Calculated properties

Nb₁₅Rh (Pm3̄m) | r2SCAN (remark: metallic, and in good metals electrons carry most of the heat) | bulk over shear modulus: 3.85 | longitudinal sound speed: 5.30 km/s | transverse sound speed: 2.33 km/s | mean sound speed: 2.63 km/s | Debye temperature: 300 K | minimum lattice thermal conductivity: 0.82 W/(m K)
Sc2Zn3Ge (Fmmm) | r2SCAN | states at the Fermi level per eV per atom of its element (Sc 3d): 1.00 | states at the Fermi level per eV per atom of its element (Zn 3d): 0.013 | states at the Fermi level per eV per atom of its element (Ge 4s): 0.006 | states at the Fermi level per eV per atom of its element (Ge 4p): 0.11
Li₆CeU₂N₆ (P3̄) | r2SCAN | quadrupole coupling size (N): 0.437 MHz | highest NQR line (N): 0.419 MHz
Ag2In2TeSe3 (C2) | r2SCAN+rVV10 | elastic constant (C44): 18.0 GPa | elastic constant (C55): 11.2 GPa | elastic constant (C66): 18.8 GPa | elastic constant (C15): -6.0 GPa | elastic constant (C25): 0.2 GPa | elastic constant (C35): 4.2 GPa
BiAlTeO6 (P312) | r2SCAN | quadrupole coupling size (Al): 1.73 MHz | highest NQR line (Al): 0.519 MHz | field gradient Vzz (Te): 3.12 ×10²¹ V/m² | field gradient's asymmetry (Te): 0.00 | field gradient Vzz (O): 10.1 ×10²¹ V/m² | field gradient's asymmetry (O): 0.69
ScPd₄Au₃ (I4/mmm) | r2SCAN | quadrupole coupling size (Pd): 83.6 MHz | highest NQR line (Pd): 24.7 MHz
CrCoIr2 (Pmm2) | r2SCAN | energy of formation: -0.1 eV per atom
CoIr₃ (Pm3̄m) | r2SCAN | colour CIELAB (L*): 90 | colour CIELAB (a*): 0.00 | colour CIELAB (b*): 1 | colour CIELAB (C*): 1